Q: What does r2SCAN+rVV10 give for the ligand transfer O* + SiF4 → O-SiF3* + F*, which hands F to a top Mo atom (originally bonded to 6 O) on bare (010) face of alpha-phase MoO$_{3}$ (A = 1.29 nm² per surface cell) (remark: the slab may be too thin)?
A: The F-Mo distance at the transition state (a bond that the reaction forms) is 2.22 Å, the Si-O distance at the transition state (a bond that the reaction forms) is 1.83 Å, the Si-F distance at the transition state (a bond that the reaction breaks) is 1.78 Å and the lower bound on the transition state's imaginary frequency is 104 cm-1.